DFT results

When nickel rhodium oxide (NiRhO4) [I41md] is calculated with r2SCAN+U, the average net Bader charge per Ni atom is 1.51 e, the average net Bader charge per Rh atom is 1.86 e and the average net Bader charge per O atom is -0.84 e.

When Ba2Zn4AlSi3 [P-4m2] is calculated with DFT-r2SCAN, the reflectivity for light of wavelength 450 nm is 57 %, the reflectivity for light of wavelength 550 nm is 49 %, the reflectivity for light of wavelength 633 nm is 48 % and the reflectivity for light of wavelength 650 nm is 47 %.

We ran DFT-r2SCAN on Y5TaRu6 intermetallic [Immm] and found that its elastic shear modulus is 60.4 GPa, its Young's modulus is 158 GPa, its Poisson's ratio is 0.31, its D_calc is 9.07 g/cc, its bulk modulus B is 135 GPa and its universal anisotropy factor AU is 0.40.

When CaYPd2Al4 [Amm2] is calculated with DFT-r2SCAN, the density of states at the Fermi energy is 0.46 per eV per atom.

We ran r2SCAN+rVV10 on cesium lead holmium bromide (CsPbHoBr6) [P312] and found that its shortest Ho–Br distance is 2.78 angstrom, its shortest Pb–Br distance is 3.02 angstrom and its shortest Cs–Br distance is 3.55 angstrom.

We ran r2SCAN shifted to the HSE06 gap on lithium gold fluoride (LiAuF5) [P-1] and found that its photon energy at which the direct absorption coefficient reaches 1 μm⁻¹ is 3.23 eV, its calculated excess of the optical onset over the energy gap is 0.14 eV, its photon energy at which the direct absorption coefficient reaches 10 μm⁻¹ is 4.04 eV, its direct optical absorption coefficient α at λ = 589 nm is 0.00 per μm and its ideal solar cell efficiency for a 0.5 μm thick absorber with direct absorption only is 1.8 %.

We ran r2SCAN+rVV10 on C34H31NO2 [P1] and found that its mh* at 9° from [011] is 7.0 mₑ, its mh* at 6° from [01−1] is 11 mₑ and its hole effective mass at 4° from the normal to the bc plane is 24 mₑ.

We ran DFT-r2SCAN on tin arsenide (SnAs3) [Pmm2] and found that its spectral position of the reflectivity minimum is 520 nm and its reflectance R(λ_dip) is 61 %.

When iron aluminum germanide (Fe2AlGe) [P4/mmm] is calculated with DFT-r2SCAN, the imaginary part of the interband dielectric function at 3 eV is 12 and the imaginary part of the interband dielectric function at 5 eV is 9.9.

We ran DFT-r2SCAN on SrRh4Zn8 [I4/mmm] and found that its color coordinate L* is 76, its CIELAB a* (+ red, − green) is 3, its b* coordinate in CIELAB colour space is 3 and its chroma in the CIE L*a*b* colour space is 4.

We ran DFT-r2SCAN on La6Ir3Ag intermetallic [P21/m] and found that its ħω_p is 1.87 eV, its root-mean-square Fermi velocity is 2.52 ×10⁵ m/s, its figure of merit ρ0λ is 38.3 ×10⁻¹⁶ Ω m², its minimum plasma frequency is 1.58 eV, its maximum plasma energy ħω_p is 2.18 eV and its ρλ along the most favorable axis is 29.8 ×10⁻¹⁶ Ω m².

We ran r2SCAN shifted to the HSE06 gap + spin-orbit coupling on At2Cl [C2] and found that its long-wavelength refractive index is 2.72, its electronic contribution to the dielectric constant is 7.42, its 589 nm refractive index is 3.46, its long-wavelength birefringence is 1.046, its Δn at 589 nm is 1.780 and its photon energy at which the direct absorption coefficient reaches 1 μm⁻¹ is 1.55 eV.

We ran DFT-r2SCAN on Ba3Ag4Zn2 [C2/m] and found that its ħω_p is 3.67 eV, its root-mean-square Fermi velocity is 4.69 ×10⁵ m/s, its figure of merit ρ0λ is 19.0 ×10⁻¹⁶ Ω m², its minimum plasma frequency is 3.14 eV, its maximum plasma energy ħω_p is 4.00 eV and its ρλ along the most favorable axis is 16.9 ×10⁻¹⁶ Ω m².

When LaY3Se6 [P21/m] is calculated with r2SCAN+rVV10, the La-site Vzz is -3.04 ×10²¹ V/m², the ηQ(La) is 0.62, the magnitude of the La quadrupole coupling constant is 15.1 MHz and the highest NQR transition frequency for La is 3.11 MHz.

When lanthanum magnesium molybdenum oxide (La2MgMoO6) [P-1] is calculated with r2SCAN+U, the stiffness coefficient c44 is 62.1 GPa, the stiffness coefficient c55 is 59.4 GPa, the stiffness coefficient c66 is 86.7 GPa, the stiffness coefficient c14 is -3.5 GPa, the stiffness coefficient c15 is 10.9 GPa and the stiffness coefficient c16 is 11.4 GPa.

We ran r2SCAN shifted to the HSE06 gap + spin-orbit coupling on Cs3TlSe2O6 [P-3m1] and found that its photon energy at which the direct absorption coefficient reaches 1 μm⁻¹ is 3.62 eV, its calculated excess of the optical onset over the energy gap is 0.05 eV, its photon energy at which the direct absorption coefficient reaches 10 μm⁻¹ is 4.55 eV, its direct optical absorption coefficient α at λ = 589 nm is 0.00 per μm and its ideal solar cell efficiency for a 0.5 μm thick absorber with direct absorption only is 0.8 %.